Crystal, Space group, Theory, Net magnetic moment [μB/atom], experiment
Fe₅Si₃, P6₃/mcm, r²SCAN, 0.00, "saturation moment per atom = 0.606 μB (D8_8 (Mn5Si3 type), 0 K)"